Computed values

BN (boron nitride), 2D form, biaxial in-plane strain ε = +1% by DFT (PBE) → mean distance to the nearest neighbour 1.464 Å, height between the outermost atoms 0.000 Å, shortest distance from N to its first shell of neighbours 1.464 Å, longest distance from N to its first shell of neighbours 1.464 Å
Hf2CN (C2/m, #12), atomic ordering with C2/m symmetry by revTPSS (remark: doubtful: it includes the strain energy of another functional's geometry) → formation energy -1.55 eV per atom
In4PAs3 (P-43m, #215) by GFN1-xTB (tight binding) (remark: without LO-TO splitting) → highest zone-center phonon 320 cm⁻¹
Sn2HfZrO6 (tin hafnium zirconium oxide) (P4/mmm, #123) by DFT (PBEsol) → volume 13.9 Å³ per atom
Cs2PdCl6 (cesium hexachloropalladate(IV)) (Fm-3m, #225) by DFT (PBEsol) → volume 29.2 Å³ per atom
Tl2BrCl (P4/mmm, #123) by DFT (PBEsol) (remark: without LO-TO splitting) → highest zone-center phonon 77 cm⁻¹
HfTiN (hafnium titanium nitride) (Pm, #6) by r2SCAN meta-GGA → mean distance from the Ti site to its 3 nearest neighbours 2.107 Å
Si2C3 (R3m, #160), P = 3 GPa by non-SCC DFTB (tight binding) (remark: doubtful: it relaxed to a cell whose proportions differ from the given one's by over 8%) → volume 10.4 Å³ per atom